## trigonal Ga3InN3Sb in P3m1, under biaxial strain of -1.5% in the (0001) plane
rev-vdW-DF2 results
electronic density of states near the Fermi level (within about 0.2 eV): 0.126 states/eV per atom
strain energy: 7.034 meV atom⁻¹
direction-averaged in-plane stress σip (positive for tension): -4.715 GPa

## rock-salt CoO in Fm-3m
LAK results
remark: not the ground state
electronic density of states near the Fermi level (within about 0.2 eV): 1.899 states/eV per atom
mean Fermi velocity ⟨vF⟩: 0.849 10⁵ m/s
spin polarization P close to the Fermi level: -100 %
largest local spin magnetic moment μ_spin: 2.710 μB
experimental value: ordered moment 3.8 μB (rock salt, for Co)